DFT results

With LAK on r2SCAN geometries, we obtain for an O atom (bonded to 2 Ga and 1 Zn; 2.86 Å from the defect) at an O vacancy holding one H (charge +1; as H on metal; the missing O was bonded to 1 Ga and 2 Zn; nearest metals Ga at 1.7 Å, Zn at 1.8 Å, Zn at 2.4 Å, Zn at 3.3 Å and Zn at 3.4 Å) in amorphous InGaZnO4 of low density (5.53 g/cm³) (remark: such values missed their lab check; a learned potential made the glass) an oxygen-17 quadrupolar coupling C_Q of 5.10 MHz.